LiCr4MoS8 (P2/m) / DFT-r2SCAN / ρ 3.88 g cm⁻³ / E_compound − E_competing phases 47 meV atom⁻¹ / cohesive energy of the solid 4.24 eV per atom
CaLuTa2N4 (Pnnm) / DFT-r2SCAN / atomic volume 11.7 A^3/atom
Ba2HfO4 (I4/mmm) / DFT-r2SCAN / atomic volume 16.7 A^3/atom
W2NiC2 (I4/mmm) / DFT-r2SCAN / modulus of rigidity (G) 132 GPa / elastic modulus (E) 342 GPa
Th3Pt3Bi4 (I-43d) / DFT-HSE06 / computed minimum direct energy gap 1.11 eV
zinc blende CoN / DFT-r2SCAN / maximum local moment m_max 1.12 μ_B / magnetisation μ0M 0.00 T / magnitude of the spin polarization at the Fermi level 0.0 % / energy advantage of parallel spin alignment over the best alternative arrangement -37 meV per magnetic atom
K2NbCl6 (P2_1/c) / DFT-r2SCAN (remark: the magnetic order is undecided) / net magnetic moment μ 0.11 μB per atom
NASICON-type V2(SO4)3 / DFT-r2SCAN / maximum local moment m_max 1.56 μ_B / magnetisation μ0M 0.21 T / energy advantage of parallel spin alignment over the best alternative arrangement 3 meV per magnetic atom
sulvanite-type Cu3NbS4 (P-43m) / DFT-PBE / incompressibility 39 GPa
CdVI4 (Cm) / r2SCAN+rVV10 / ρ 4.54 g cm⁻³ / E_compound − E_competing phases 58 meV atom⁻¹ / cohesive energy of the solid 2.74 eV per atom
NiTiF6 (P-31c) / r2SCAN+U / max. AM spin splitting 0.05 eV / stabilization energy of the best altermagnetic state over the best non-altermagnetic state 0.0 meV per magnetic atom
Li2CuO3 (P3112) / DFT-r2SCAN / computed minimum direct energy gap 0.36 eV